{"formula": "VZr2TaSi4", "sg": "Pmmm", "xc": "GGA-PBEsol", "density of states N(E) averaged over approximately EF ± 0.2 eV [states/eV per atom]": 0.493}